monoclinic CdPb₄SSe₃Te in Pm by GAM (remark: doubtful: it includes the strain energy of another functional's geometry) -> formation energy referenced to the R3m phases of Pb₄CdS₂Se₃ and Pb₄CdTe₂Se₃ 7.708 meV atom⁻¹